First-principles data

With ωB97X-D3(BJ), we obtain for gaseous 2-C5F8⁻ (doublet, anion of: octafluoro-2-pentyne) a shortest C-F bond length of 1.340 Å, a longest C-F bond length of 1.382 Å, a shortest C-C bond length of 1.294 Å and a longest C-C bond length of 1.557 Å. Calculations on gaseous CF2CFCF2⁻ (singlet, anion of: pentafluoroallyl radical) with ωB97X-D3(BJ) yield a shortest C-F bond length of 1.334 Å, a longest C-F bond length of 1.434 Å, a shortest C-C bond length of 1.330 Å and a longest C-C bond length of 1.479 Å. Calculations on gaseous c-C4F7⁺ (singlet, cation of: heptafluorocyclobutyl radical) with ωB97X-D3(BJ) yield a shortest C-F bond length of 1.227 Å, a longest C-F bond length of 1.325 Å, a shortest C-C bond length of 1.569 Å and a longest C-C bond length of 1.593 Å. With ωB97X-D3(BJ), we obtain for gaseous 1-C4F8⁻ (doublet, anion of: octafluoro-1-butene) a shortest C-F bond length of 1.339 Å, a longest C-F bond length of 1.424 Å, a shortest C-C bond length of 1.432 Å and a longest C-C bond length of 1.557 Å.